Calculated properties

Compound, Space group, Method, Result
Mg3Cd5O8, R-3m, "the study of doping limits (r2SCAN, against HSE06's band edges)", p-type Fermi-level pinning energy above the valence-band maximum 0.07 eV; n-type dopability limit below the conduction-band minimum (CBM) -0.70 eV
CdAs2 (cadmium diarsenide), I4_122, "the study of doping limits (r2SCAN, against HSE06's band edges)", p-type Fermi-level pinning energy above the valence-band maximum 0.03 eV; n-type dopability limit below the conduction-band minimum (CBM) -0.43 eV
LiTaIrIn, F-43m, "the study of doping limits (r2SCAN, against HSE06's band edges)", p-type Fermi-level pinning energy above the valence-band maximum 0.03 eV; n-type dopability limit below the conduction-band minimum (CBM) 1.08 eV
HgSb2O6, P-31m, "the study of doping limits (r2SCAN, against HSE06's band edges)", p-type Fermi-level pinning energy above the valence-band maximum 2.01 eV; n-type dopability limit below the conduction-band minimum (CBM) -1.22 eV
SrCa3Se4, Pm-3m, "the study of doping limits (r2SCAN+rVV10, against HSE06's band edges)", "p-type Fermi-level pinning energy above the valence-band maximum -0.48 eV; n-type dopability limit below the conduction-band minimum (CBM) -1.19 eV; higher of the two doping limits, each measured into the gap from its band edge -0.48 eV"
MgSnN2 (magnesium tin nitride), P-4m2, "the study of doping limits (r2SCAN+rVV10, against HSE06's band edges)", p-type Fermi-level pinning energy above the valence-band maximum 1.28 eV; n-type dopability limit below the conduction-band minimum (CBM) -0.92 eV
chalcopyrite GaAlAs2, I-42d, "the study of doping limits (r2SCAN, against HSE06's band edges)", p-type Fermi-level pinning energy above the valence-band maximum -0.52 eV; n-type dopability limit below the conduction-band minimum (CBM) -0.07 eV
SrY2Se4, Pnma, "the study of doping limits (r2SCAN+rVV10, against HSE06's band edges)", "p-type Fermi-level pinning energy above the valence-band maximum -0.09 eV; n-type dopability limit below the conduction-band minimum (CBM) -0.52 eV; higher of the two doping limits, each measured into the gap from its band edge -0.09 eV"
inverse spinel Mg2SnO4, Imma, "the study of doping limits (r2SCAN, against HSE06's band edges)", p-type Fermi-level pinning energy above the valence-band maximum 1.85 eV; n-type dopability limit below the conduction-band minimum (CBM) 0.04 eV
SrLaInS4, Pnma, "the study of doping limits (r2SCAN+rVV10, against HSE06's band edges)", p-type Fermi-level pinning energy above the valence-band maximum 1.33 eV; n-type dopability limit below the conduction-band minimum (CBM) 0.66 eV; minimum of the electron and hole doping limits 0.66 eV
CsGe, P-43n, "the study of doping limits (r2SCAN, against HSE06's band edges)", p-type Fermi-level pinning energy above the valence-band maximum -0.06 eV; n-type dopability limit below the conduction-band minimum (CBM) 0.19 eV; minimum of the electron and hole doping limits -0.06 eV
Al4AsP3, Pmn21, "the study of doping limits (r2SCAN, against HSE06's band edges)", "p-type Fermi-level pinning energy above the valence-band maximum -0.37 eV; n-type dopability limit below the conduction-band minimum (CBM) -0.48 eV; higher of the two doping limits, each measured into the gap from its band edge -0.37 eV"